Al2 B1 Fe6 (311) surface in #225
functional: r2SCAN
surface energy: 1.99 J/m²

Rb3AuSn4 in Pmmn, (110) surface
functional: r2SCAN
remark: may be polar
surface energy: 0.25 J/m²

gamma-Ti$_{3}$O$_{5}$ (10$\bar{1}$) surface
functional: r2SCAN
surface energy: 1.11 J/m²

Au3 Ga2 Mg1 (0001) surface in #164
functional: r2SCAN
surface energy: 0.37 J/m²

As2 Au3 Cs3 (0001) surface in #166
functional: r2SCAN
surface energy: 0.19 J/m²

Co3 Pt3 Ti2 (112) surface in #47
functional: r2SCAN
surface energy: 2.15 J/m²

Ca2Zn3Pb6 in Cmcm, (021) surface
functional: r2SCAN
surface energy: 0.47 J/m²

Ba2 Bi1 O6 Ta1 (20$\bar{1}$) surface in #12
functional: r2SCAN
surface energy: 0.71 J/m²

Co6 Ga1 Mn5 (0001) surface in #164
functional: r2SCAN
surface energy: 2.38 J/m²

Ba1 In1 Pd2 (101) surface in #62
functional: r2SCAN
surface energy: 0.60 J/m²

okayamalite (Ca$_{2}$SiB$_{2}$O$_{7}$), (201) surface
functional: r2SCAN
surface energy: 0.88 J/m²

Ba2 O13 Ti6 (401) surface in #12
functional: r2SCAN
surface energy: 0.91 J/m²

Ge1 Mn5 ($\bar{1}$11) surface in #2
functional: r2SCAN
surface energy: 1.27 J/m²

Ni2 Rh1 Sc6 (011) surface in #71, NSP calculation
functional: r2SCAN
surface energy: 1.49 J/m²

Rb2 S4 W1 (111) surface in #62
functional: r²SCAN+rVV10
surface energy: 0.27 J/m²

Ca1 F2 (111) surface in #225
functional: r2SCAN
surface energy: 0.49 J/m²
measured: surface energy 0.45 J/m² ((111) face, 298 K)

Ba8Sb4O17 in Cm, (001) surface
functional: r2SCAN
surface energy: 0.69 J/m²

CuRuO4 in Pnc2, (111) surface
functional: r2SCAN
surface energy: 0.82 J/m²

Bi2O2(SO4) in C2/c, (111) surface
functional: r2SCAN
surface energy: 0.46 J/m²

Mn2 O24 P6 Sn1 Ti3 (0001) surface in #146
functional: r2SCAN
surface energy: 0.65 J/m²

δ-Y$_{2}$S$_{3}$ (001) surface
functional: r²SCAN+rVV10
surface energy: 0.76 J/m²

Mn1 O4 Sc2 (210) surface in #227
functional: r2SCAN
surface energy: 1.64 J/m²

Cu1 K2 P1 (110) surface in #63
functional: r²SCAN+rVV10
surface energy: 0.50 J/m²

B6 Co12 Nd1 (21$\bar{3}$1) surface in #166
functional: r2SCAN
surface energy: 2.65 J/m²